Relaxed structures from a DFT study of Be on Al's site at the threading mixed (a+c) dislocation in AlN (P63mc)

They can include metastable forms and reference structures, such as a clean host or a free molecule. Learned potentials proposed many of the starting structures, and made any amorphous part.

The defect in the dipole's cell (Al335BeN336, net moment 1 μB), relaxed in r2SCAN:
672
Lattice="18.421 -18.8895 1.8583 18.7425 18.8895 -2.6399 0 0 9.9566" pbc="T T T"
N 22.889 11.66 -1.554
N 16.705 11.739 -1.474
Al 27.492 7.235 -1.422
N 19.827 11.697 -1.432
N 15.296 14.495 -1.369
Al 25.936 9.86 -1.279
N 18.458 14.417 -1.255
N 21.547 14.379 -1.289
Al 24.439 7.212 -1.084
Al 13.499 9.938 -1.143
Al 26.084 4.582 -1.046
Al 15.115 7.2 -0.995
Al 22.874 9.875 -1.006
Al 24.456 12.526 -1.028
N 17.298 17.147 -0.973
N 20.378 17.098 -0.983
Al 18.265 7.212 -0.883
Al 21.373 7.202 -0.911
Al 16.656 9.917 -0.941
Al 19.787 9.895 -0.895
Al 15.138 12.65 -0.935
Al 16.844 4.513 -0.793
Al 19.971 4.517 -0.765
Al 23.052 4.519 -0.837
Al 18.296 12.598 -0.8
Al 21.4 12.572 -0.83
Al 24.874 1.854 -0.656
Al 27.935 2.03 -0.731
Al 34.472 0.992 -0.644
Al 31.382 1.265 -0.617
Al 18.696 1.817 -0.571
Al 21.789 1.819 -0.592
Al 16.945 15.329 -0.609
Al 20.057 15.284 -0.585
Al 23.602 -0.876 -0.366
Al 26.676 -0.8 -0.37
N 31.758 4.693 -0.298
Al 18.892 18.008 -0.282
Al 25.465 -3.564 -0.091
Al 9.439 0.453 -0.07
Al 33.316 3.731 -0.091
N 30.383 -4.293 -0.001
N 7.088 4.413 -0.013
Al 28.653 -3.463 0.134
Al 6.544 0.778 0.052
Al 3.483 0.869 0.057
Al 27.193 -6.249 0.2
Al 13.181 -3.68 0.232
N 28.983 4.708 0.326
N 8.834 7.098 0.311
Al 5.418 3.538 0.387
N 10.373 4.268 0.485
N 27.418 7.282 0.457
N 10.408 9.914 0.471
Al 30.358 -6.136 0.561
N 8.713 -4.663 0.624
Al 8.615 3.432 0.603
N 25.887 9.897 0.606
Al 11.766 -6.369 0.7
Be 30.45 4.261 0.712
Al 7.19 6.206 0.705
N 11.967 7.113 0.661
N 7.168 -7.272 0.782
N 26.059 4.57 0.832
N 24.412 7.217 0.803
N 13.522 9.94 0.774
N 32.644 -1.605 0.912
Al 28.998 6.447 0.865
N 15.13 7.189 0.918
N 22.847 9.893 0.886
N 24.403 12.569 0.859
Al 10.254 -9.015 0.965
Al 10.268 -3.875 0.989
N 13.685 4.408 0.97
Al 10.362 6.121 1.049
N 18.274 7.205 1.021
N 21.369 7.2 0.985
Al 27.462 9.03 1.031
N 16.665 9.92 0.966
N 19.778 9.904 1.004
N 15.155 12.664 0.975
Al 32.23 -3.42 1.1
N 16.865 4.492 1.115
N 19.988 4.502 1.136
N 23.061 4.505 1.056
N 18.282 12.618 1.103
N 21.367 12.599 1.067
Al 8.74 -6.411 1.193
N 5.813 -4.572 1.158
N 24.92 1.824 1.244
N 28.047 1.97 1.155
Al 11.939 8.968 1.206
N 29.614 -0.868 1.252
N 34.498 1.017 1.257
N 31.412 1.262 1.285
N 12.507 1.61 1.333
N 15.617 1.76 1.319
N 18.719 1.798 1.332
N 21.817 1.799 1.31
Al 25.982 6.357 1.303
N 20.007 15.319 1.317
N 16.902 15.353 1.296
Al 27.65 3.782 1.356
Al 13.56 6.255 1.424
Al 24.406 8.992 1.366
Al 13.52 11.776 1.37
N 7.789 -1.966 1.494
N 20.539 -0.909 1.543
N 23.624 -0.898 1.533
N 26.697 -0.829 1.528
Al 12.168 3.437 1.547
Al 22.934 6.306 1.545
Al 15.079 9.018 1.465
Al 22.905 11.657 1.534
N 4.716 -1.834 1.599
N 11.324 -1.327 1.633
N 14.361 -0.995 1.637
N 17.451 -0.92 1.575
Al 34.258 -0.813 1.601
Al 24.638 3.635 1.649
Al 16.72 6.311 1.602
Al 19.846 6.309 1.637
Al 18.223 9.01 1.583
Al 21.332 8.99 1.552
Al 16.692 11.721 1.595
Al 19.825 11.687 1.647
N 18.841 18.049 1.616
N 22.307 -14.389 1.71
N 19.178 -14.342 1.722
Al 7.375 -3.747 1.72
N 22.355 -3.617 1.747
Al 15.331 3.58 1.723
Al 15.261 14.447 1.692
N 19.252 -3.615 1.761
N 25.489 -3.586 1.82
Al 31.319 -0.546 1.787
N 9.413 0.484 1.792
Al 18.464 3.611 1.781
Al 21.566 3.61 1.759
N 33.372 3.756 1.764
Al 18.434 14.39 1.819
Al 21.532 14.358 1.794
Al 18.824 -17.977 1.939
N 16.095 -14.276 1.876
N 20.92 -11.688 1.872
N 24.073 -11.738 1.935
N 22.547 -9.02 1.941
N 20.942 -6.317 1.883
N 24.07 -6.319 1.929
N 16.181 -3.633 1.866
N 6.553 0.819 1.942
Al 26.555 1.019 1.894
N 17.817 -11.649 1.964
N 19.424 -8.994 1.958
N 17.844 -6.309 1.962
Al 4.382 -3.643 1.973
N 28.663 -3.501 2.041
Al 14.136 0.834 2.014
N 3.503 0.897 1.956
Al 17.211 0.897 1.997
Al 20.304 0.906 1.984
Al 23.41 0.923 1.951
Al 29.803 1.991 2.034
Al 33.037 1.966 2.018
N 16.336 -8.979 2.122
N 25.693 -9.03 2.067
N 27.218 -6.269 2.112
N 13.156 -3.754 2.099
Al 17.271 17.114 2.101
Al 20.35 17.072 2.093
Al 20.71 -15.296 2.208
N 14.746 -11.603 2.223
N 14.781 -6.336 2.18
Al 19.03 -1.802 2.216
Al 22.117 -1.797 2.196
Al 25.208 -1.751 2.212
Al 11.174 0.523 2.179
Al 17.621 -15.255 2.284
Al 15.957 -1.823 2.286
Al 28.25 -1.679 2.253
Al 9.488 -1.492 2.333
Al 6.336 -1.018 2.275
Al 3.231 -0.924 2.328
N 5.442 3.573 2.294
N 30.371 3.759 2.293
Al 19.356 -12.584 2.445
Al 22.463 -12.619 2.425
N 13.264 -8.959 2.435
Al 20.823 -4.506 2.385
Al 23.943 -4.494 2.415
Al 12.905 -1.964 2.394
Al 20.977 -9.904 2.513
Al 19.406 -7.201 2.526
Al 22.509 -7.211 2.503
N 30.408 -6.144 2.483
Al 17.747 -4.506 2.456
N 8.627 3.436 2.492
Al 16.291 -12.54 2.623
N 11.707 -11.559 2.642
Al 17.891 -9.882 2.612
Al 24.101 -9.933 2.562
Al 25.647 -7.201 2.614
N 11.714 -6.332 2.579
Al 27.106 -4.431 2.571
Al 8.187 1.592 2.649
N 7.219 6.225 2.615
Al 16.344 -7.203 2.688
Al 14.723 -4.547 2.651
Al 5.102 1.742 2.653
Al 2.018 1.801 2.653
Al 31.932 4.588 2.697
N 28.954 6.395 2.748
Al 27.245 -9.95 2.76
N 10.197 -8.976 2.846
N 10.142 -3.652 2.76
Al 14.83 -9.854 2.865
Al 28.801 -7.126 2.877
N 27.419 8.998 2.914
Al 13.263 -12.471 3.003
Al 13.296 -7.198 3.001
N 32.166 -3.448 2.979
Al 7.092 4.374 3.049
N 10.418 6.124 2.972
N 8.682 -6.351 3.073
Al 11.703 -4.545 3.096
Al 30.437 -4.315 3.086
N 11.973 8.958 3.123
N 27.537 3.679 3.234
N 25.933 6.318 3.191
Al 11.783 -9.83 3.251
N 13.587 6.241 3.335
N 24.369 8.973 3.255
N 13.544 11.786 3.287
Al 10.258 -7.233 3.442
N 12.146 3.449 3.439
Al 29.086 4.659 3.401
N 22.894 6.281 3.44
Al 8.805 7.086 3.371
N 15.095 9.016 3.376
N 21.313 8.983 3.448
N 22.888 11.661 3.424
N 34.207 -0.774 3.495
N 24.57 3.594 3.542
N 16.716 6.298 3.507
N 19.821 6.292 3.538
N 18.221 9.01 3.486
Al 10.38 9.908 3.533
N 16.705 11.74 3.504
N 19.826 11.699 3.546
N 7.275 -3.659 3.587
N 31.266 -0.562 3.648
N 15.309 3.56 3.629
Al 10.423 4.296 3.571
Al 27.483 7.255 3.562
N 15.294 14.5 3.609
Al 8.83 -4.616 3.742
N 18.429 3.586 3.685
N 21.517 3.578 3.659
Al 11.95 7.123 3.722
Al 25.932 9.866 3.701
N 18.456 14.42 3.724
N 21.546 14.38 3.69
N 18.845 -17.95 3.84
N 26.465 0.961 3.796
N 29.604 1.404 3.819
Al 13.5 9.938 3.836
Al 7.212 -7.246 3.88
N 4.314 -3.596 3.865
N 14.108 0.8 3.91
N 17.175 0.864 3.897
N 20.258 0.872 3.885
N 23.352 0.882 3.853
N 33.027 2.03 3.899
Al 26.086 4.586 3.935
Al 24.437 7.214 3.894
Al 32.623 -1.675 3.985
Al 13.662 4.451 4.03
Al 15.115 7.201 3.983
Al 16.656 9.918 4.037
Al 22.872 9.877 3.973
Al 24.454 12.528 3.951
Al 15.137 12.652 4.044
N 20.375 17.1 3.996
N 17.291 17.154 4.004
N 20.734 -15.269 4.111
N 18.989 -1.836 4.116
N 22.08 -1.831 4.098
N 25.177 -1.794 4.114
N 28.256 -1.671 4.122
N 11.155 0.555 4.055
Al 23.05 4.521 4.141
Al 18.264 7.212 4.095
Al 21.372 7.203 4.067
Al 19.786 9.896 4.083
Al 21.399 12.573 4.149
N 17.65 -15.229 4.179
N 15.915 -1.862 4.182
N 9.428 -1.382 4.236
N 6.277 -0.963 4.178
N 3.175 -0.878 4.229
Al 27.915 2.052 4.223
Al 16.844 4.513 4.185
Al 19.97 4.517 4.214
Al 18.295 12.6 4.179
N 19.361 -12.562 4.342
N 22.478 -12.594 4.328
Al 5.825 -4.592 4.256
N 20.795 -4.528 4.286
N 23.931 -4.516 4.322
N 12.885 -2.019 4.274
Al 34.491 0.975 4.333
Al 24.873 1.855 4.316
N 20.975 -9.895 4.413
N 19.383 -7.208 4.423
N 22.502 -7.217 4.407
N 17.705 -4.534 4.35
Al 31.454 1.194 4.352
Al 12.507 1.675 4.403
Al 15.6 1.791 4.393
Al 18.695 1.817 4.406
Al 21.788 1.819 4.385
Al 16.944 15.333 4.371
Al 20.057 15.286 4.394
N 16.284 -12.519 4.511
N 17.873 -9.874 4.505
N 24.114 -9.925 4.47
N 25.661 -7.208 4.527
N 14.662 -4.583 4.536
N 27.119 -4.446 4.485
Al 29.568 -0.46 4.479
N 8.137 1.655 4.54
Al 17.36 -17.042 4.564
N 16.303 -7.216 4.577
Al 7.736 -2.039 4.594
Al 20.517 -0.89 4.62
Al 23.599 -0.876 4.613
Al 26.66 -0.786 4.617
N 1.974 1.843 4.552
N 5.061 1.789 4.552
N 31.833 4.655 4.583
N 27.273 -9.957 4.677
Al 4.685 -1.866 4.676
Al 11.293 -1.21 4.728
Al 14.346 -0.953 4.713
Al 17.433 -0.895 4.652
Al 18.89 18.011 4.697
Al 19.227 -14.375 4.801
Al 22.332 -14.418 4.783
N 14.795 -9.862 4.752
N 28.832 -7.141 4.796
Al 19.239 -3.598 4.84
Al 22.334 -3.599 4.821
Al 33.382 3.698 4.848
N 13.232 -12.499 4.883
Al 20.936 -11.701 4.949
N 13.24 -7.227 4.886
Al 25.462 -3.56 4.89
Al 9.439 0.453 4.907
Al 16.192 -14.319 4.961
Al 17.855 -11.664 5.048
Al 24.069 -11.749 5.003
Al 19.436 -8.992 5.039
Al 22.541 -9.018 5.014
Al 17.85 -6.297 5.045
Al 20.935 -6.305 4.96
Al 24.052 -6.305 5.001
N 11.619 -4.625 4.965
N 30.384 -4.296 4.973
Al 16.18 -3.607 4.951
Al 6.545 0.779 5.03
Al 3.485 0.868 5.035
N 7.089 4.414 4.965
N 11.738 -9.86 5.132
Al 25.674 -9.028 5.135
Al 28.655 -3.47 5.111
Al 16.364 -8.981 5.211
Al 27.192 -6.248 5.183
Al 13.181 -3.679 5.21
Al 14.807 -11.636 5.318
N 10.202 -7.267 5.321
Al 14.802 -6.318 5.275
N 28.973 4.664 5.263
N 8.834 7.099 5.289
Al 5.42 3.538 5.365
N 27.436 7.263 5.44
N 10.408 9.916 5.449
Al 13.31 -8.977 5.531
Al 30.358 -6.135 5.541
N 10.374 4.268 5.463
N 8.712 -4.659 5.603
Al 8.615 3.432 5.581
N 11.967 7.113 5.64
N 25.894 9.889 5.585
Al 11.786 -11.608 5.745
Al 11.766 -6.366 5.679
Al 30.534 3.89 5.653
Al 7.191 6.206 5.683
N 7.166 -7.266 5.761
N 26.073 4.561 5.818
Al 29.015 6.412 5.847
N 24.417 7.214 5.781
N 13.522 9.941 5.753
N 24.406 12.566 5.838
Al 10.253 -9.009 5.944
N 32.632 -1.598 5.889
N 13.685 4.408 5.948
N 15.131 7.189 5.896
N 16.665 9.921 5.944
N 22.849 9.891 5.864
Al 10.269 -3.87 5.97
N 23.06 4.506 6.033
Al 10.362 6.121 6.028
N 18.275 7.206 5.999
N 21.371 7.2 5.963
Al 27.47 9.017 6.01
N 19.779 9.904 5.983
N 21.368 12.599 6.045
N 15.155 12.667 5.953
N 5.811 -4.569 6.137
Al 32.232 -3.416 6.088
N 27.965 1.967 6.1
N 16.865 4.492 6.093
N 19.987 4.503 6.114
N 18.282 12.619 6.081
Al 8.739 -6.407 6.172
N 34.495 1.032 6.24
N 31.462 1.34 6.222
N 24.898 1.823 6.218
Al 11.939 8.969 6.184
N 29.551 -0.514 6.345
N 12.507 1.609 6.311
N 15.617 1.76 6.298
N 18.717 1.798 6.31
N 21.811 1.799 6.287
Al 25.987 6.351 6.282
Al 24.408 8.989 6.344
Al 13.52 11.778 6.348
N 20.008 15.32 6.295
N 16.903 15.357 6.276
Al 27.649 3.759 6.386
Al 13.56 6.255 6.402
Al 15.079 9.018 6.443
N 17.319 -17 6.462
N 7.788 -1.964 6.473
N 20.537 -0.91 6.521
N 23.619 -0.9 6.513
N 26.672 -0.826 6.507
Al 12.168 3.437 6.525
Al 22.935 6.306 6.524
Al 21.333 8.99 6.53
Al 22.906 11.655 6.513
N 4.715 -1.833 6.577
N 11.322 -1.329 6.612
N 14.36 -0.996 6.616
N 17.45 -0.92 6.553
Al 34.253 -0.801 6.584
Al 24.634 3.634 6.626
Al 16.72 6.312 6.58
Al 19.846 6.309 6.616
Al 18.224 9.01 6.561
Al 16.692 11.722 6.574
Al 19.825 11.687 6.625
N 18.846 18.052 6.595
N 22.311 -14.389 6.688
N 19.19 -14.342 6.699
Al 7.374 -3.745 6.699
N 19.252 -3.616 6.74
N 22.354 -3.619 6.726
Al 31.315 -0.519 6.743
Al 15.331 3.58 6.701
Al 21.565 3.61 6.738
N 33.346 3.784 6.726
Al 15.263 14.45 6.673
N 16.132 -14.278 6.847
N 20.923 -11.688 6.85
N 16.18 -3.634 6.844
N 25.487 -3.588 6.798
N 9.413 0.485 6.77
Al 18.463 3.611 6.76
Al 18.435 14.392 6.797
Al 21.533 14.358 6.773
Al 18.83 -17.981 6.917
N 24.074 -11.737 6.913
N 17.822 -11.649 6.941
N 19.425 -8.994 6.936
N 22.547 -9.02 6.919
N 17.844 -6.31 6.94
N 20.942 -6.318 6.861
N 24.07 -6.319 6.907
N 6.553 0.819 6.92
N 3.502 0.898 6.934
Al 23.398 0.921 6.931
Al 26.51 1.013 6.882
Al 29.629 1.453 6.914
N 25.695 -9.027 7.046
Al 4.381 -3.642 6.951
N 28.669 -3.473 7.003
Al 14.135 0.833 6.992
Al 17.21 0.896 6.975
Al 20.3 0.906 6.962
Al 33.033 2 7.02
N 16.336 -8.983 7.101
N 27.221 -6.26 7.092
N 13.156 -3.756 7.077
Al 17.277 17.121 7.08
Al 20.352 17.073 7.072
Al 20.717 -15.297 7.187
N 14.754 -11.617 7.204
N 14.78 -6.339 7.159
Al 19.029 -1.803 7.195
Al 22.115 -1.799 7.175
Al 25.206 -1.757 7.196
Al 28.292 -1.626 7.167
Al 11.174 0.523 7.157
Al 17.643 -15.261 7.265
Al 15.956 -1.824 7.264
Al 9.485 -1.487 7.31
Al 6.335 -1.017 7.253
Al 3.229 -0.923 7.307
N 5.441 3.574 7.273
Al 19.361 -12.584 7.423
Al 22.465 -12.618 7.403
N 13.266 -8.969 7.414
Al 17.746 -4.508 7.434
Al 20.822 -4.507 7.364
Al 23.944 -4.496 7.393
Al 12.904 -1.967 7.373
N 30.384 3.654 7.414
Al 20.979 -9.904 7.491
Al 24.103 -9.931 7.541
Al 19.406 -7.201 7.505
Al 22.509 -7.211 7.481
N 30.408 -6.138 7.463
Al 27.122 -4.411 7.546
N 8.627 3.436 7.471
Al 16.304 -12.544 7.604
N 11.724 -11.592 7.623
Al 17.894 -9.883 7.59
Al 25.65 -7.196 7.592
N 11.716 -6.338 7.558
Al 14.722 -4.55 7.63
Al 8.187 1.592 7.628
Al 5.102 1.743 7.631
Al 2.017 1.802 7.632
N 7.219 6.225 7.593
Al 27.246 -9.948 7.739
Al 16.344 -7.206 7.666
N 10.143 -3.657 7.741
N 28.96 6.346 7.725
Al 14.832 -9.862 7.843
N 10.204 -8.989 7.824
Al 31.908 4.588 7.787
Al 28.801 -7.122 7.855
N 27.425 8.984 7.892
Al 13.281 -12.505 7.977
Al 13.296 -7.206 7.98
N 32.169 -3.442 7.963
Al 7.092 4.374 8.027
N 10.418 6.124 7.95
N 8.686 -6.357 8.051
Al 11.704 -4.55 8.075
Al 30.435 -4.305 8.065
N 11.973 8.958 8.101
Al 11.787 -9.85 8.227
N 25.933 6.313 8.167
N 24.371 8.97 8.233
N 27.545 3.663 8.254
N 13.587 6.241 8.313
Al 8.805 7.086 8.349
N 13.544 11.786 8.265
Al 10.262 -7.242 8.419
N 12.146 3.449 8.417
N 22.895 6.28 8.418
N 15.095 9.016 8.354
N 21.314 8.982 8.426
N 34.222 -0.76 8.475
N 24.568 3.59 8.517
Al 10.422 4.296 8.55
Al 29.125 4.604 8.452
N 16.716 6.298 8.485
N 19.822 6.292 8.516
N 18.222 9.009 8.465
Al 10.38 9.908 8.511
N 7.276 -3.661 8.565
N 31.317 -0.524 8.606
N 15.309 3.56 8.608
N 21.517 3.578 8.637
Al 8.831 -4.621 8.719
N 18.429 3.586 8.664
Al 11.95 7.122 8.7
N 18.844 -17.947 8.818
N 4.315 -3.597 8.843
N 23.352 0.882 8.834
N 26.464 0.957 8.792
N 29.549 1.306 8.788
Al 7.215 -7.252 8.858
N 14.109 0.8 8.888
N 17.175 0.864 8.875
N 20.258 0.872 8.864
N 32.997 2.062 8.909
Al 32.64 -1.654 8.965
N 11.155 0.555 9.033
Al 13.662 4.451 9.009
N 20.731 -15.268 9.091
N 18.99 -1.836 9.094
N 22.081 -1.832 9.077
N 25.18 -1.798 9.099
N 28.254 -1.704 9.068
N 17.642 -15.226 9.162
Al 5.826 -4.593 9.234
N 15.915 -1.862 9.161
N 9.428 -1.382 9.214
N 6.278 -0.963 9.156
N 3.176 -0.878 9.207
N 19.36 -12.562 9.32
N 22.477 -12.594 9.306
N 17.705 -4.534 9.329
N 20.795 -4.528 9.265
N 23.931 -4.517 9.301
N 12.885 -2.02 9.252
N 20.974 -9.895 9.391
N 24.114 -9.925 9.449
N 19.383 -7.209 9.401
N 22.502 -7.218 9.385
Al 29.595 -0.505 9.359
Al 12.507 1.675 9.382
Al 15.6 1.791 9.372
Al 17.359 -17.039 9.546
N 16.286 -12.517 9.491
N 17.873 -9.874 9.483
N 25.66 -7.208 9.505
N 14.662 -4.584 9.514
N 27.122 -4.447 9.464
N 8.137 1.655 9.519
N 1.971 1.844 9.531
N 5.061 1.789 9.531
N 16.302 -7.217 9.556
Al 7.736 -2.04 9.571
Al 17.433 -0.896 9.63
Al 20.517 -0.891 9.598
N 27.273 -9.957 9.656
N 14.793 -9.866 9.729
Al 4.686 -1.866 9.654
Al 11.293 -1.21 9.707
Al 14.346 -0.953 9.691
Al 19.222 -14.373 9.782
Al 22.331 -14.417 9.762
N 28.833 -7.141 9.774
Al 19.239 -3.598 9.818
Al 22.334 -3.599 9.799
Al 16.173 -14.315 9.943
N 13.23 -12.523 9.86
Al 20.935 -11.701 9.928
N 13.24 -7.231 9.864
Al 20.935 -6.305 9.938
N 11.621 -4.628 9.944
Al 16.18 -3.608 9.929
Al 17.854 -11.664 10.028
Al 24.068 -11.75 9.982
Al 19.436 -8.992 10.017
Al 22.541 -9.018 9.993
Al 17.849 -6.298 10.023
Al 24.052 -6.306 9.979
N 11.738 -9.873 10.107
Al 25.674 -9.029 10.112
Al 16.362 -8.983 10.189
Al 14.801 -11.64 10.294
N 10.203 -7.273 10.298
Al 14.801 -6.32 10.252
Al 13.307 -8.982 10.508
Al 11.777 -11.623 10.722
N 17.31 -16.995 11.442
